DFT results

- bare (-111) surface of monoclinic HfO2, surface O atom (bonded to 3 Hf, and to Si of the adsorbate; 0.5 Å below the adsorbate-free surface's top heavy atom) beside intact adsorbed SiH(NMe2)3, surface coverage 0.76 nm⁻²: PBEsol ΔSCF on r2SCAN+rVV10 geometries (remark: its lab check passed, but had no case like this) E_B(O 1s) (adsorbate-free surface E_vac = 0, calibrated to one experimental line) 536.12 eV, binding energy offset of the oxygen 1s photoemission peak from the substrate's own peak 0.47 eV
- a-SiO2 capped with 2.1 trimethylsiloxy and 2.1 OH groups per nm², O atom (in O3; bonded to O, and to Si of the surface) of reacted O3 (turned into CH3O3 (with CH3 from the slab, on Si)), surface coverage 0.69 nm⁻²: PBEsol ΔSCF on r2SCAN+rVV10 geometries (remark: its lab check passed, but had no case like this; one small patch, and a learned potential made the glass; the surface is metastable, as it has a lower form; other products may be lower) E_B(O 1s) (adsorbate-free surface E_vac = 0, calibrated to one experimental line) 537.48 eV, binding energy offset of the oxygen 1s photoemission peak from the substrate's own peak -0.07 eV
- AlN(10-10), with one OH on each top Al and one H on each top N, surface O atom (bonded to Al, and to Ti of the adsorbate; level with the adsorbate-free surface's top heavy atom) beside the adsorbed product of the step O-H* + Ti(NMe2)4 → O-Ti(NMe2)3* + HNMe2, coverage 1.08 per nm²: r2SCAN ΔSCF on r2SCAN+rVV10 geometries (remark: its lab check passed, but had no case like this; the surface is metastable, as it has a lower form; the product may have lower forms) E_B(O 1s) (adsorbate-free surface E_vac = 0, calibrated to one experimental line) 534.98 eV
- hydroxylated wurtzite ZnO(0001) (5.6 bridging OH/nm²), O atom (in C9H21O3Ti; bonded to C and Ti, and to Zn of the surface) of the adsorbed product of the step O-H* + Ti(OiPr)4 → O-Ti(OiPr)3* + iPrOH, surface coverage 0.92 nm⁻²: HSE06 ΔSCF on r2SCAN+rVV10 geometries (remark: its lab check passed, but had no case like this; the slab has an unscreened polarization field; the slab's own field lowers the top's lines by roughly 0.2 eV against the substrate's; the product may have lower forms) E_B(O 1s) (adsorbate-free surface E_vac = 0, calibrated to one experimental line) 534.09 eV, binding energy offset of the oxygen 1s photoemission peak from the substrate's own peak 0.98 eV